DFT results

Calculations on vanadium (V, which isn't a vacancy) on Si's site next to interstitial C in 4H-SiC (P63mc) (4H polytype, charge +1, C3v symmetry) with HSE06 at r2SCAN's lattice (remark: the ground state's spin is unsure) yield a C–C bond length at the defect of 1.317 Å.
With r2SCAN+rVV10, we obtain for a C atom (in C2F2; bonded to C and F, and to Si of the surface) of reacted hexafluorobutadiene (split into C2F3 (on N and Si), C2F2 (on N and Si) and F (on Si)) on bare (0001) β-Si3N4 (coverage 0.67 per nm²) (remark: the surface is metastable, as it has a lower form; other products may be lower) a bond distance R(C–C) of 1.35 Å, a d(C–F) of 1.35 Å, an interatomic distance of the C-Si bond (adsorbate to substrate) of 1.83 Å and a z coordinate relative to the highest non-hydrogen atom of the slab without adsorbate of 1.1 Å.